Formula  Symmetry  Method  Result
monoclinic Cs2HgU3S8  No. 8  r2SCAN+rVV10  cesium 5p occupation number per atom 6.0; normalized first moment of the occupied Cs 5p projected density of states about EF -8.65 eV; mercury 5d occupation number per atom 10; normalized first moment of the occupied Hg 5d projected density of states about EF -5.64 eV; uranium 6d occupation number per atom 2.5; uranium 5f occupation number per atom 2.8
triclinic C5H9BrI5N5O  No. 2  r2SCAN+rVV10  nitrogen 2p occupation number per atom 3.3; N 2p-band center vs. VBM (occupied states) -6.57 eV; iodine 5p occupation number per atom 5.1; I 5p-band center vs. VBM (occupied states) -1.55 eV; bromine 4p occupation number per atom 5.7; Br 4p-band center vs. VBM (occupied states) -1.21 eV
orthorhombic Na2CdTiF8  No. 65  r2SCAN  cadmium 4d occupation number per atom 9.9; Cd 4d-band center vs. VBM (occupied states) -5.15 eV; titanium 3d occupation number per atom 1.7; Ti 3d-band center vs. VBM (occupied states) -3.79 eV; fluorine 2p occupation number per atom 5.6; F 2p-band center vs. VBM (occupied states) -2.23 eV
trigonal Cu2ZnO4  No. 156  r2SCAN  copper 3d occupation number per atom 8.9; normalized first moment of the occupied Cu 3d projected density of states about EF -3.42 eV; zinc 3d occupation number per atom 9.9; normalized first moment of the occupied Zn 3d projected density of states about EF -4.87 eV; oxygen 2p occupation number per atom 5.1; normalized first moment of the occupied O 2p projected density of states about EF -3.36 eV
hexagonal La2RhAl3  No. 194  r2SCAN  lanthanum 5d occupation number per atom 2.3; normalized first moment of the occupied La 5d projected density of states about EF -2.24 eV; lanthanum 4f occupation number per atom 0.2; normalized first moment of the occupied La 4f projected density of states about EF -1.40 eV; rhodium 4d occupation number per atom 8.4; normalized first moment of the occupied Rh 4d projected density of states about EF -2.46 eV
tetragonal Ba2PdGa10  No. 139  r2SCAN  barium 5p occupation number per atom 5.9; normalized first moment of the occupied Ba 5p projected density of states about EF -13.55 eV; palladium 4d occupation number per atom 9.2; normalized first moment of the occupied Pd 4d projected density of states about EF -3.66 eV; gallium 4s occupation number per atom 1.1; normalized first moment of the occupied Ga 4s projected density of states about EF -6.38 eV
orthorhombic V12CoSi3  No. 47  r2SCAN  vanadium 3d occupation number per atom 4.0; normalized first moment of the occupied V 3d projected density of states about EF -1.70 eV; cobalt 3d occupation number per atom 7.8; normalized first moment of the occupied Co 3d projected density of states about EF -2.31 eV; silicon 3p occupation number per atom 3.2; normalized first moment of the occupied Si 3p projected density of states about EF -3.68 eV
La2RuPN  P4/nmm  r2SCAN  phosphorus 3p occupation number per atom 3.4; normalized first moment of the occupied P 3p projected density of states about EF -4.47 eV; nitrogen 2p occupation number per atom 4.0; normalized first moment of the occupied N 2p projected density of states about EF -2.76 eV